Calculations on YCuO3 (space group #62) with r²SCAN+U yield a density of 5.89 g/cm3 and an E_compound − E_competing phases of 63 meV per atom.
With DFT-r2SCAN, we obtain for Na3C2As (space group #166) a density of 2.37 g/cm3, an E_compound − E_competing phases of 30 meV per atom, an E_coh of 3.89 eV per atom and a density of states at the Fermi level of 0.21 per eV per atom.